HfMoCl₆ (#149) (at 3 GPa) was studied in PBE+D3(BJ), where its density of states within about 0.2 eV of the Fermi energy equals 0.419 states/eV per atom, its spin polarization around the Fermi energy equals -100 % and its largest atomic spin magnetic moment equals 1.602 μB.

AgCu₂Sn (#6) (+1.6% uniaxial strain along [010]) was studied in LDA, where its longest center-to-vertex distance in the Cu coordination polyhedron equals 3.060 Å and its average Poisson strain equals -0.714 %.